EV93 predicts that the (010) surface of scandium rhodium germanide (ScRhGe) (space group Pnma, No. 62) (4.1 Å slab) has a workfunction of 3.59 eV.
optB88-vdW gives the (10-10) surface of Sc3Pt2Ga3 intermetallic (space group P-62m, No. 189) (12.2 Å slab) a workfunction of 3.94 eV.
DFT (LDA) predicts that the (001) surface of Mg3PdAu intermetallic (space group Cmcm, No. 63) (9.4 Å slab) has a workfunction of 4.35 eV.
optB88-vdW predicts that a 2D slab of NbS3SeW (space group Pm, No. 6) (1 layer thick) (remark: doubtful) has a workfunction of 5.73 eV.
DFT-PBEsol gives the (0001) surface of Fe3Pt intermetallic (space group P63/mmc, No. 194) (19.2 Å slab) a workfunction of 5.02 eV.
r2SCAN+SOC predicts that the (100) surface of CaAuGa intermetallic (space group C2/m, No. 12) (7.7 Å slab) has a workfunction of 2.87 eV.
r2SCAN+SOC predicts that the (11-20) surface of hafnium tantalum boride (HfTaB4) (space group P6/mmm, No. 191) (6.2 Å slab) has a workfunction of 4.71 eV.
r2SCAN+rVV10 predicts that the (110) surface of TiIr2In intermetallic (space group P4/mmm, No. 123) (4.2 Å slab) has a workfunction of 4.67 eV.
DFT (LDA) gives the (010) surface of calcium copper germanide (Ca2CuGe2) (space group C2/m, No. 12) (8.6 Å slab) a workfunction of 3.42 eV.
vdW-DF3-opt2 predicts that the (001) surface of magnesium yttrium sulfide (MgY2S3) (space group I4/mmm, No. 139) (8.2 Å slab) has a workfunction of 2.54 eV.
OFR2 gives the (110) surface of ThAu2In intermetallic (space group Fm-3m, No. 225) (12.5 Å slab) a workfunction of 3.91 eV.
DFT-HSE06 gives the (100) surface of Nb8In intermetallic (space group I4/mmm, No. 139) (19.7 Å slab) a workfunction of 3.84 eV.
rev-vdW-DF2 predicts that the (11-20) surface of Hf2CSb (space group R-3m) (10.1 Å film) has a workfunction of 4.34 eV.
DFT-r2SCAN gives the (11-20) surface of IrCo3Ni intermetallic (space group R3m, No. 160) (3.8 Å slab) a workfunction of 4.37 eV.
DFT-PBEsol predicts that the (111) surface of CoCu2 intermetallic (space group Fm-3m, No. 225) (9.4 Å slab) has a workfunction of 4.96 eV.
DFT-PBEsol gives a (11-20) thin film of Pt7Ni2 intermetallic (approx. thickness: 7 Å, orientation: {211} (parent cubic basis)) a workfunction of 5.60 eV.
DFT-HSE06 gives the (0001) surface of RuPt2Al4 (space group R-3m) (13.7 Å film) a workfunction of 4.84 eV.
rMGGAC gives the (110) surface of PdAl2 (space group Fm-3m) (6.2 Å film) a workfunction of 4.48 eV.
r2SCAN+SOC gives the (110) surface of Ta5Cu intermetallic (space group C2/m, No. 12) (12.8 Å slab) a workfunction of 3.86 eV.
MVS gives the (010) surface of Cu2InS2Se (space group Cc, No. 9) (17.4 Å slab) a workfunction of 5.79 eV.
r2SCAN+rVV10 predicts that the (11-20) surface of Ba2IrNiZn6 (space group R-3m) (9.9 Å film) has a workfunction of 3.33 eV.
DFT-r2SCAN gives the (100) surface of Pu2Ni2Sn intermetallic (space group P4/mbm, No. 127) (7.0 Å slab) (remark: not the ground state) a workfunction of 2.95 eV.
HISS predicts that the (11-20) surface of Ni2In3 intermetallic (space group P-3m1, No. 164) (4.4 Å slab) (remark: doubtful: the k-mesh, or the interpolation on it, may be too coarse) has a workfunction of 4.41 eV.
r2SCAN+SOC predicts that the (11-20) surface of Ag6Al (space group R-3) (3.8 Å film) has a workfunction of 4.34 eV.